Simulation summary

1. LaPdAuGe₂, (100) thin film, about 9 Å thick (on the ordered crystal's own axes), with Cu for the outermost Au: HSE computed band-gap energy 0.00 eV
2. Nb₈V₂Mo, (100) thin film, about 8 Å thick (on the ordered crystal's own axes): DFT-LDA DOS within ~0.2 eV of E_F 1.350 states/eV per atom
3. NaLiCuF₆ (P312): r²SCAN magnetization M 0.11 μB per atom
4. As₂O₃ (P2₁), free-standing 2D crystal, 1 layer: DFT-LDA (remark: doubtful: it includes the strain energy of another functional's geometry) formation energy -1.39 eV per atom
5. Sr2ScBiO6 (R-3): r²SCAN cell length a 5.833 Å, lattice parameter c 14.09 Å
6. TiMo₅Al₂ (R3̄m), gallium at the aluminum position, 1 in 8: HSE DOS within ~0.4 eV of E_F 0.861 states/eV per atom
7. Y2Pt4InGa3 (P-4m2), neutral Ga vacancy (5-fold site), 30-atom cell: GGA-PBEsol DOS within ~0.4 eV of E_F 0.482 states/eV per atom
8. Sn₂PtS₆ (R3̄): rev-vdW-DF2 directional harmonic mean hole mass ⟨1/m_h*⟩⁻¹ 0.519 m_e
9. TlSe-type TlS, (1 0 0)-oriented surface, 11.5 Å film: GGA-PBEsol E_surf 0.19 J m-2
10. FeRhPd (P4/nmm), (1 0 0)-oriented surface, 5.4 Å film: GGA-PBEsol average nearest-neighbour interatomic distance 2.459 Å, film thickness (nucleus to nucleus) 3.952 Å, shortest interatomic distance 2.305 Å
11. Zr₅MnSb₂ (I4/mcm): HSE (remark: doubtful: it includes the strain energy of another functional's geometry) formation energy -0.53 eV per atom
12. BaCaPb (P4/nmm), (1 0 1)-oriented surface, 17.8 Å film: GGA-PBEsol IP 3.76 eV
13. YCuO₃ (Pbcm), (0 1 0)-oriented surface, 6.1 Å film: HSE conduction band minimum below the vacuum level 4.42 eV
14. Si₅C (Cmc2₁), oxygen at the carbon position, 1 in 6: OFR2 DOS within ~0.4 eV of E_F 0.097 states/eV per atom
15. KNaRu₂O₆ (C2/c), lithium at the sodium position, 25% Li: r²SCAN (remark: not the ground state) total spin magnetic moment of the cell 8 μB, largest local magnetic moment (spin contribution) 0.482 μB
16. Ge₃Si₅ (P4̄m2), tin at the silicon position (next to 2 Ge and 2 Si), 1 in 20: GGA-PBEsol energy of substitution 0.40 eV
17. CoPdAu₂Sn₄ (C2/m), (0 1 0)-oriented surface, 10.3 Å film: r²SCAN E_surf 0.99 J m-2
18. Nb₄CoAs (P4/mcc), (1 0 1)-oriented surface, 3.9 Å film: r²SCAN average nearest-neighbour interatomic distance 2.485 Å, film thickness (nucleus to nucleus) 3.004 Å, shortest interatomic distance 2.298 Å
19. Ti2Cu3Si (P63/mmc), (10-10) surface, 12.6 Å film: HSE magnetization M 0.51 μB per atom
20. La2Sb (P4/nmm), neutral Sb vacancy, 24-atom cell, La-rich: PET-OMAD-S (machine-learned potential) formation enthalpy 0.36 eV
21. TaAuAg (P4/nmm), (1 1 0)-oriented surface, 6.0 Å film: HISS (remark: doubtful) workfunction 4.51 eV
22. KCN (Pmmn): PBEsol+D3(BJ) (remark: doubtful: it includes the strain energy of another functional's geometry) formation energy -0.23 eV per atom [experiment: KCN (Fm-3m): formation enthalpy -113 kJ/mol (298 K)]
23. Pt5S3Se6Te (P3m1), neutral Li interstitial, 45-atom cell: r2SCAN+D3(BJ) DOS within ~0.4 eV of E_F 0.277 states/eV per atom
24. NbWMo₂ (P4/mmm): r²SCAN cell length a 4.508 Å, lattice parameter c 3.186 Å